Formula  Symmetry  Case  Theory  Surface energy [J/m2]
Ru₃ReYLa  P-3m1  (0001) slab, a different cut  PBE  1.57
Ni₄Th₄Na  Pmmn  (001) slab, ISPIN = 1  r²SCAN+rVV10  0.28
Pa2O5  R-3m  (10-11) surface  PBE  0.63
AuPbSe₃  I4/mcm  (001) slab  r²SCAN+rVV10  0.41
Ra3ScPo2S3  P63/mcm  (11-22) surface  r²SCAN+rVV10  0.59
AlZrPd₂  R-3m  (0001) slab  r2SCAN  1.70
AlAcN₂  Cmce  (131) slab  r²SCAN+rVV10  1.54
CsSr4Pt2Ag2  Immm  (001) surface  PBE  0.14
PtCa  Pm-3m  (111) slab  PBE  0.86
BiPb₂Te₄  R-3m  (10-17) slab  r2SCAN  0.18
Ni₄YCsAs₄  P4/nmm  (001) slab, alternative termination, non-spin-polarized  r2SCAN  0.52
PtTe  R-3m  (0001) slab  r²SCAN+rVV10  0.32